When a C atom (bonded to 3 H and C) of intact adsorbed HNEtMe on Ru(0001), with a quarter layer of O in hcp hollows (2×2) (coverage 0.99 per nm²) is calculated with r2SCAN+rVV10, the bond length C-H is 1.09 Å, the bond length C-C is 1.52 Å and the height above the adsorbate-free surface's top heavy atom is 3.1 Å. When a C atom (in C2H5; bonded to 2 H and C, and to Si of the surface) of reacted C2H6 (split into C2H5 (on Si) and H (on N)) on bare β-Si3N4(0001) (coverage 0.67 per nm²) is calculated with r2SCAN+rVV10 (remark: the surface is metastable, as it has a lower form; other products may be lower), the bond length C-H is 1.09 Å, the bond length C-C is 1.53 Å, the bond length C-Si (to the surface) is 1.87 Å and the height above the adsorbate-free surface's top heavy atom is 1.5 Å. We ran r2SCAN+rVV10 on a C atom (in C13H17O4Zr; bonded to 3 H and O) of the adsorbed product of the step O-Zr(MeCp)2(OMe)* + O3 → O-Zr(MeCp)(OMe)(MeCpO3)* (earlier: Zr(MeCp)2Me(OMe) binds at O-H and loses Me as CH4) on silanol-terminated SiO2 (α-cristobalite, (101) face) with 4.9 single ≡Si–OH sites per nm² (θ = 0.61 nm⁻²) (remark: the product may have lower forms) and found that its bond length C-H is 1.09 Å, its bond length C-O is 1.43 Å and its height above the adsorbate-free surface's top heavy atom is 2.3 Å. We ran r2SCAN+rVV10 on a C atom (bonded to H, O and 2 C; one of 4 alike) of intact adsorbed Ti(OiPr)4 on pristine iridium (111) substrate (θ = 0.63 nm⁻²) and found that its bond length C-H is 1.12 Å, its bond length C-O is 1.44 Å, its bond length C-C is 1.51 Å and its height above the adsorbate-free surface's top heavy atom is 2.9 Å. We ran r2SCAN+rVV10 on a C atom (in C4H12NSi; bonded to 3 H and C; one of 2 alike) of the adsorbed product of the step O-H* + SiH2(NEt2)2 → O-SiH2(NEt2)* + HNEt2 on hydroxylated monoclinic HfO2(-111), with 2.3 terminal OH and 2.3 bridging OH per nm² (coverage 0.76 per nm²) (remark: the product may have lower forms) and found that its bond length C-H is 1.09 Å, its bond length C-C is 1.52 Å and its height above the adsorbate-free surface's top heavy atom is 2.1 Å. We ran r2SCAN+rVV10 on a C atom (in C3H9Si; bonded to 3 H and Si; one of 2 alike) of reacted SiMe3Cl (split into C3H9Si (on Cu and O) and Cl (on Cu)) on bare Cu2O(111) (coverage 0.81 per nm²) (remark: another termination may be more stable; the surface is metastable, as it has a lower form; includes a rearrangement of the slab; other products may be lower) and found that its bond length C-H is 1.09 Å, its bond length C-Si is 1.85 Å and its height above the adsorbate-free surface's top heavy atom is 2.2 Å.